Computed values

Task: estimate the PET-OMat-S (machine-learned potential) result for an ultrathin sheet of GeSe (germanium selenide).
Answer: lowest zone-centre optic mode frequency (negative when imaginary) 68.58 cm-1

Task: estimate the Tersoff (force field) result for ordered Si0.5Ge0.5 (P6_3/mmc) (uniaxial strain ∥ [11-20]: +1.2%).
Answer: lowest zone-centre optic mode frequency (negative when imaginary) 75.98 cm-1

Task: estimate the MACE-MPA-0 (machine-learned potential) result for La2ScAlO6 (P4/mmm).
Answer: lowest zone-centre optic mode frequency (negative when imaginary) -94.83 cm-1

Task: estimate the DFT (PBE) result for AuIn (P4/mmm) (+1% uniaxial strain along [001]).
Answer: lowest zone-centre optic mode frequency (negative when imaginary) 50.91 cm-1

Task: estimate the DFT (PBEsol) result for hcp tin.
Answer: lowest zone-centre optic mode frequency (negative when imaginary) 35.59 cm-1

Q: What does PET-MAD-S 1.6 (machine-learned potential) give for YPt2SnP (P4/nmm)?
A: The lowest zone-centre optic mode frequency (negative when imaginary) is -37.67 cm-1.

Q: What does Stillinger-Weber (force field) give for CdHgSe2 (P-4m2) (+1% biaxial strain in the (001) plane, other dimensions held)?
A: The lowest zone-centre optic mode frequency (negative when imaginary) is 81.87 cm-1.

Task: estimate the PET-OMat-S (machine-learned potential) result for Cu2CoAl (P3m1).
Answer: lowest zone-centre optic mode frequency (negative when imaginary) 96.17 cm-1

Q: What does DFT (PBEsol) give for Al2PSb (P-4m2) (+2.4% shear strain between [110] and [001])?
A: The lowest zone-centre optic mode frequency (negative when imaginary) is 90.40 cm-1.

Task: estimate the DFT (r2SCAN) result for potarite (PdHg).
Answer: lowest zone-centre optic mode frequency (negative when imaginary) 114.6 cm-1

Task: estimate the MACE-MPA-0 (machine-learned potential) result for ordered Hf0.5Ti0.5TaO4 (C222).
Answer: lowest zone-centre optic mode frequency (negative when imaginary) 18.58 cm-1

Q: What does SevenNet-l3i5 (machine-learned potential) give for PdCdIn8 (C222)?
A: The lowest zone-centre optic mode frequency (negative when imaginary) is 23.30 cm-1.

Task: estimate the GFN1-xTB (tight binding) result for Pb6ZnSe7 (R-3m).
Answer: lowest zone-centre optic mode frequency (negative when imaginary) -25.33 cm-1

Task: estimate the PET-OMAD-S (machine-learned potential) result for AlNbO4 (aluminum niobate) (P-4m2).
Answer: lowest zone-centre optic mode frequency (negative when imaginary) -76.26 cm-1

Q: What does Stillinger-Weber (force field) give for an ultrathin sheet of MoSeTe (ε_yy = +1.5%, other strain components zero, y in-plane and ⊥ shortest lattice vector)?
A: The lowest zone-centre optic mode frequency (negative when imaginary) is 136.4 cm-1.

Q: What does rigid-ion Morse (force field) give for cubic barium zirconate (Pm-3m) ((001) plane strained biaxially by +3%)?
A: The lowest zone-centre optic mode frequency (negative when imaginary) is 121.8 cm-1.

Q: What does r2SCAN+D4 give for wurtzite indium arsenide (P6_3mc) ((0001) plane strained biaxially by -4.5%)?
A: The lowest zone-centre optic mode frequency (negative when imaginary) is 36.60 cm-1.

Q: What does DFT (PBE) give for an ultrathin sheet of SnSe (tin monoselenide)?
A: The lowest zone-centre optic mode frequency (negative when imaginary) is 46.89 cm-1.

Q: What does DFT (r2SCAN) give for LaSc2S4Br (P4/mmm)?
A: The lowest zone-centre optic mode frequency (negative when imaginary) is 25.69 cm-1.

Task: estimate the DFT (PBE) result for an ultrathin sheet of TaMoSe4 (in-plane uniaxial ε = -3%, ⊥ shortest lattice translation).
Answer: lowest zone-centre optic mode frequency (negative when imaginary) -54.16 cm-1

Q: What does PBE+D4 give for BAlAsSb (P3m1)?
A: The lowest zone-centre optic mode frequency (negative when imaginary) is 69.47 cm-1.

Task: estimate the DFT (PBE) result for MgZnO2 (P-4m2) (-2% biaxial strain in the (001) plane).
Answer: lowest zone-centre optic mode frequency (negative when imaginary) 170.3 cm-1 and mean electronic dielectric constant ε_∞ 3.746

Q: What does DFT (LDA) give for 2H-gallium arsenide (under biaxial strain of +2.4% in the (0001) plane, other dimensions fixed)?
A: The lowest zone-centre optic mode frequency (negative when imaginary) is 57.89 cm-1.

Q: What does DFT (PBE) give for ScNbO4 (scandium niobate) (P-4m2)?
A: The lowest zone-centre optic mode frequency (negative when imaginary) is -147.6 cm-1.

Q: What does SevenNet-l3i5 (machine-learned potential) give for Ga4As3Sb (Amm2) (on the lattice of Ga4P3Sb)?
A: The lowest zone-centre optic mode frequency (negative when imaginary) is 42.67 cm-1.

Task: estimate the DFT (PBE) result for defect chalcopyrite zinc gallium selenide (I-4) ((001) plane strained biaxially by +3%).
Answer: lowest zone-centre optic mode frequency (negative when imaginary) 77.33 cm-1

Q: What does GFN1-xTB (tight binding) give for MoSSe (P6_3mc) (under biaxial strain of +2.4% in the (0001) plane, other dimensions fixed) (remark: doubtful: it relaxed to a cell whose proportions differ from the given one's by over 8%)?
A: The lowest zone-centre optic mode frequency (negative when imaginary) is 12.66 cm-1.

Task: estimate the MACE-MPA-0 (machine-learned potential) result for InCuGa2O4 (P-6m2).
Answer: lowest zone-centre optic mode frequency (negative when imaginary) 42.17 cm-1

Q: What does DFT (PBEsol) give for K2NiF4-type Sr2ZrO4?
A: The lowest zone-centre optic mode frequency (negative when imaginary) is -47.14 cm-1.

Q: What does SevenNet-0 (machine-learned potential) give for Y2GeSiO7 (Cm)?
A: The lowest zone-centre optic mode frequency (negative when imaginary) is 92.44 cm-1.

Task: estimate the PET-OMat-S (machine-learned potential) result for ScFe5Sn2C2 (I4/mmm) (remark: not the ground state).
Answer: lowest zone-centre optic mode frequency (negative when imaginary) -58.49 cm-1

Q: What does DFT (PBE) give for YTaC2 (R-3m)?
A: The lowest zone-centre optic mode frequency (negative when imaginary) is 133.0 cm-1.